Calculated properties

| crystal | space group | system | functional | formation enthalpy [eV/atom] | experiment |
|---|---|---|---|---|---|
| Be$_{2}$NaCsO$_{3}$ | P$\bar{1}$ | - | r2SCAN+rVV10 | -2.3 | - |
| MoHfB$_{2}$ | Amm2 | - | DFT-r2SCAN | -0.8 | - |
| ordered LiBr$_{0.25}$Cl$_{0.75}$ | R$\bar{3}$ | - | DFT-PBE | -1.7 | - |
| CrSeI | F$\bar{4}$3m | - | r2SCAN+rVV10 | -0.7 | - |
| ZnBa$_{2}$TeO$_{6}$ | R$\bar{3}$m | - | DFT-HSE06 | -2.0 | - |
| CaCo(TeO3)2 | P21/c | - | r2SCAN+U | -1.7 | - |
| ZnFe$_{3}$ | P4/mmm | - | DFT-r2SCAN | 0.0 | - |
| W$_{3}$BP$_{2}$ | P$\bar{6}$2m | - | DFT-PBE | -0.4 | - |
| AlBiSiO$_{5}$ | C2/c | - | DFT-PBE | -2.3 | - |
| Ni$_{2}$La$_{2}$CsSe$_{2}$ | R$\bar{3}$m | - | r2SCAN+rVV10 | -1.2 | - |
| InCs$_{2}$Br$_{5}$ | Cmcm | - | r2SCAN+rVV10 | -1.6 | - |
| MgNiBi2 | Cmcm | - | DFT-r2SCAN | 0.1 | - |
| tantalum dioxychloride | Cmcm | - | r2SCAN+rVV10 | -2.7 | - |
| CsNbF6 | P63/mmc | - | DFT-HSE06 | -3.3 | - |
| SnBa$_{5}$SbI$_{3}$ | Cm | - | r2SCAN+rVV10 | -1.5 | - |
| Li2LaPd2 | I4/mmm | - | DFT-PBEsol | -0.5 | - |
| ordered Hg$_{0.5}$Cd$_{0.5}$S | R3m | - | r2SCAN+rVV10 | -0.5 | - |
| AlLaSi | I4$_{1}$md | - | DFT-PBE | -0.7 | - |
| LaAsOS2 | P21/c | - | DFT-PBE | -1.7 | - |
| manganese(II) hydroxide | P2$_{1}$2$_{1}$2$_{1}$ | - | r2SCAN+rVV10 | -1.4 | Mn(OH)2 (amorphous): formation enthalpy = -695.38 kJ/mol (fresh precipitate) |
| NaFeN | P42/mmc | - | DFT-r2SCAN | 0.0 | - |
| ScCoSb | Pnma | - | DFT-r2SCAN | -0.6 | - |
| half-Heusler CdLiAs | F$\bar{4}$3m | NSP calculation | DFT-r2SCAN | -0.6 | - |
| Mn$_{2}$CsSbS | Cmcm | - | r2SCAN+rVV10 | -0.8 | - |